Calculated properties

Within HSE06, Si on B's site next to a vacancy of B in BN [F-43m] (charge +1, spin 3/2, about Cs symmetry) is found to have a total boron spin population of -0.04 electrons, a total nitrogen spin population of 3.04 electrons and a total silicon spin population of 0.00 electrons.